At the r2SCAN+rVV10 level, C22H24CoN4O8 [P-1] shows a C24 of 18.8 GPa, a C25 of -6.9 GPa, a C26 of -7.6 GPa, a C34 of 7.7 GPa, a C35 of -2.0 GPa and a C36 of -2.4 GPa.
According to DFT (r2SCAN), VNi2Ru [P4/mmm] has a C11 of 356 GPa, a C12 of 236 GPa, a C13 of 172 GPa, a C33 of 377 GPa, a C44 of 175 GPa and a C66 of 173 GPa.
At the DFT (r2SCAN) level, Ca4Au10In3 [Cmce] shows a C11 of 108 GPa, a C12 of 65.3 GPa, a C13 of 60.9 GPa, a C22 of 124 GPa, a C23 of 67.5 GPa and a C33 of 125 GPa.
According to r2SCAN+U+rVV10, F12MnSb2 [#2] has a C45 of -2.9 GPa, a C46 of -4.4 GPa and a C56 of 3.4 GPa.
At the DFT (r2SCAN) level, Ba5Mo2N7 [#2] shows a C45 of 0.8 GPa, a C46 of -1.9 GPa and a C56 of 3.4 GPa.
According to DFT (r2SCAN), Ca4Ir [#141] has a C11 of 65.5 GPa, a C12 of 14.2 GPa, a C13 of 18.2 GPa, a C33 of 39.4 GPa, a C44 of 18.8 GPa and a C66 of 15.6 GPa.
According to DFT (r2SCAN), Y3Mg2Pt3In [Amm2] has a C11 of 121 GPa, a C12 of 83.8 GPa, a C13 of 87.6 GPa, a C22 of 131 GPa, a C23 of 73.4 GPa and a C33 of 134 GPa.
According to r2SCAN+rVV10, As2S2Se [#14] has a C44 of 27.5 GPa, a C55 of 21.0 GPa, a C66 of 12.7 GPa, a C15 of -6.8 GPa, a C25 of -5.0 GPa and a C35 of -5.4 GPa.
At the DFT (r2SCAN) level, As3Ca2 [#13] shows a C44 of 23.0 GPa, a C55 of 27.2 GPa, a C66 of 41.2 GPa, a C15 of -1.3 GPa, a C25 of -1.6 GPa and a C35 of -4.5 GPa.
According to r2SCAN+rVV10, La3Sb4Y [#65] has a C44 of 22.6 GPa, a C55 of 63.3 GPa and a C66 of 22.5 GPa.
According to DFT (r2SCAN), Ti4Ru5Al [P4/mmm] has a C11 of 442 GPa, a C12 of 120 GPa, a C13 of 123 GPa, a C33 of 439 GPa, a C44 of 92.1 GPa and a C66 of 104 GPa.
At the r2SCAN+U level, BiCr2FeO8 [#12] shows a C46 of 3.5 GPa.
At the r2SCAN+rVV10 level, Br3Ir [#12] shows a C44 of 7.2 GPa, a C55 of 7.5 GPa, a C66 of 24.1 GPa, a C15 of 0.0 GPa, a C25 of -0.9 GPa and a C35 of -0.5 GPa.
At the DFT (r2SCAN) level, B4PtRh4Sr2 [#69] shows a C11 of 340 GPa, a C12 of 90.2 GPa, a C13 of 93.2 GPa, a C22 of 244 GPa, a C23 of 112 GPa and a C33 of 350 GPa.
At the DFT (r2SCAN) level, double perovskite HoNbO6Sr2 shows a C44 of 83.1 GPa, a C55 of 75.2 GPa, a C66 of 89.6 GPa, a C15 of -1.1 GPa, a C25 of 6.1 GPa and a C35 of -7.4 GPa.
According to DFT (r2SCAN), O11Sr4Zr4 [#6] has a C46 of -0.3 GPa.